compound	space group	theory	remark	formation energy referenced to the R-3m phases of BaSrCl4 and BaSrI4 [meV per atom]
BaSrI3Cl	No. 160	PBEsol	doubtful: the cell and its end members may not have kept one structure	54.91